DFT results

monoclinic LiRh₄In₅ [C2/m, #12] by r2SCAN+rVV10 => shear modulus of elasticity 60 GPa, elastic modulus 157 GPa
trigonal RhCu₃H [P3m1, #156] by DFT (LDA) => shear modulus of elasticity 72 GPa, elastic modulus 192 GPa